| Compound | Symmetry | Case | Functional | Remark | Result |
|---|---|---|---|---|---|
| NbVP₂ | Imm2 | -3% biaxial strain in the (001) plane | PBE | - | D(E) averaged from about 0.2 eV below to about 0.2 eV above EF 0.286 states/eV per atom; average vF 2.671 10⁵ m/s; strain energy 29.84 meV atom⁻¹; mean in-plane stress (negative in compression) -10.79 GPa |
| ordered GaTe₀.₂₅Se₀.₇₅ | P3̄m1 | - | rev-vdW-DF2 | - | mean atomic volume 26 Å3/atom |
| ordered Sn₀.₃₁₂₅Ge₀.₆₈₇₅ | Pm | +0.8% biaxial strain in the (001) plane | HSE06 | doubtful: the step to a band edge, which was taken from another method's bands, may not hold here | theoretical E_gap 0.0 eV |
| MnNi2 | P-3m1 | - | LDA | - | ΔHf 0.0 eV/atom |